Computed values

| formula | case | theory | remark | result |
|---|---|---|---|---|
| P2O5-SiO2 glass with an atomic ratio Si:P of 8:1 (model composition Si32P4O74) | reaction Si-O + H2S → Si-SH + H-O of one molecule with one Si-O bond, at the top of the barrier, for one 1.63 Å bond picked for a low TS, first shell of attacked Si: 4 O, of leaving O: 2 Si, angle at that O: 127° | r2SCAN+rVV10 | the glass is a bond-switching model | imaginary frequency ωi of the unstable mode in an otherwise rigid glass 729 1/cm; Si–O distance (attacked atom to leaving atom) 1.82 Å; interatomic distance from the attacked Si center to the S of the reacting molecule 2.43 Å; distance between the attacking molecule's sulfur and the transferring hydrogen 1.59 Å; distance of the transferred hydrogen atom from the leaving oxygen atom 1.23 Å |
| a-Al2SiO5 | reaction Al-O + NH3 → Al-NH2 + H-O of one molecule with one Al-O bond, at the transition state for one representative 1.8 Å Al–O bond, attacked Al coordinated by 4 O, leaving O by 3 Al at 123° and 127° to that bond | r2SCAN+rVV10 | a learned potential made the glass; other bonds change too; the attacked bond doesn't fully break | imaginary frequency ωi of the unstable mode in an otherwise rigid glass 650 1/cm; Al–O distance (attacked atom to leaving atom) 1.99 Å; interatomic distance from the attacked Al center to the N of the reacting molecule 2.06 Å; distance between the attacking molecule's nitrogen and the transferring hydrogen 1.49 Å; distance of the transferred hydrogen atom from the leaving oxygen atom 1.06 Å |
| borosilicate glass with an atomic ratio B:Si = 4:15 (modeled as Si30B8O72) | reaction B-O + H2 → B-H + H-O of one molecule with one B-O bond, one 1.37 Å B–O bond chosen for a low transition state, attacked B bonded to 3 O, leaving O bonded to 1 B and 1 Si at 125° to the bond, at the transition state | r2SCAN+rVV10 | the glass is a bond-switching model; the attacked bond doesn't fully break | imaginary frequency ωi of the unstable mode in an otherwise rigid glass 1334 1/cm; B–O distance (attacked atom to leaving atom) 1.59 Å; separation between the B under attack and the incoming molecule's attacking H 1.35 Å; attacking hydrogen–transferred hydrogen separation 1.08 Å; distance of the transferred hydrogen atom from the leaving oxygen atom 1.18 Å |
| a-GeSe2 | reaction Se-Se + H2 → Se-H + H-Se of one molecule with one Se-Se bond, at one 2.31 Å bond picked for a low transition state and for a low product, with the attacked Se bonded to 1 Se and 1 Ge, and the leaving Se to 1 Se and 1 Ge at an angle of 100° to the bond, at the transition state | r2SCAN+rVV10 | a learned potential made the glass; other bonds change too; the highest of 2 saddles; a higher saddle may lie on the way | imaginary frequency ωi of the unstable mode in an otherwise rigid glass 102 1/cm; Se(attacked)–Se(leaving) distance 4.66 Å; separation between the Se under attack and the incoming molecule's attacking H 1.94 Å; attacking hydrogen–transferred hydrogen separation 0.88 Å; distance of the transferred hydrogen atom from the leaving selenium atom 1.91 Å |
| a-C:H with a hydrogen content of 36 at.% (simulation cell C96H54) | reaction C=C + NH3 → C(NH2)-CH of one molecule with one C=C bond, at one 1.32 Å bond picked as typical, with the attacked C bonded to 3 C, and the double bond's other C to 3 C at angles of 116° and 126° to the bond, at the transition state | r2SCAN+rVV10 | the glass is a bond-switching model | imaginary frequency ωi of the unstable mode in an otherwise rigid glass 471 1/cm; distance from the attacked C to the double bond's other C 1.44 Å; interatomic distance from the attacked C center to the N of the reacting molecule 2.29 Å; distance between the attacking molecule's nitrogen and the transferring hydrogen 1.62 Å; distance from the double bond's other C to the transferred H 1.14 Å |
| a-Si2N2O | reaction Si-O + H2S → Si-SH + H-O of one molecule with one Si-O bond, selected typical bond: 1.64 Å, target Si coordination: 1 O and 3 N, leaving O coordination: 2 Si, bond angle at that O: 114°, reported for the transition state | r2SCAN+rVV10 | a learned potential made the glass; the highest of 2 saddles; the attacked bond doesn't fully break | imaginary frequency ωi of the unstable mode in an otherwise rigid glass 329 1/cm; Si–O distance (attacked atom to leaving atom) 1.89 Å; interatomic distance from the attacked Si center to the S of the reacting molecule 2.37 Å; distance between the attacking molecule's sulfur and the transferring hydrogen 1.82 Å; distance of the transferred hydrogen atom from the leaving oxygen atom 1.08 Å |
| a-ZnSnO3 | reaction Zn-O + H2O → Zn-OH + H-O of one molecule with one Zn-O bond, at one 2 Å bond picked for a low transition state, with the attacked Zn bonded to 4 O, and the leaving O to 2 Zn and 1 Sn at angles of 97° and 125° to the bond, at the transition state | r2SCAN+rVV10 | a learned potential made the glass; other bonds change too | imaginary frequency ωi of the unstable mode in an otherwise rigid glass 47 1/cm; Zn–O distance (attacked atom to leaving atom) 2.48 Å; interatomic distance from the attacked Zn center to the O of the reacting molecule 2.07 Å; distance between the attacking molecule's oxygen and the transferring hydrogen 1.08 Å; distance of the transferred hydrogen atom from the leaving oxygen atom 1.35 Å |
| a-SiBCN (8 at.% H, Si28B24N54C8H10 supercell) | reaction Si-C + CH3OH → Si-OCH3 + H-C of one molecule with one Si-C bond, TS for breaking one 1.93 Å Si-C bond singled out for low TS energy, attacked Si center bearing 3 N and 1 C, outgoing C attached to 2 B and 2 Si with its other bonds 95°, 112° and 129° from the one that breaks | r2SCAN+rVV10 | the glass is a bond-switching model | imaginary frequency ωi of the unstable mode in an otherwise rigid glass 146 1/cm; Si–C distance (attacked atom to leaving atom) 2.48 Å; interatomic distance from the attacked Si center to the O of the reacting molecule 1.73 Å; distance between the attacking molecule's oxygen and the transferring hydrogen 1.01 Å; distance of the transferred hydrogen atom from the leaving carbon atom 1.80 Å |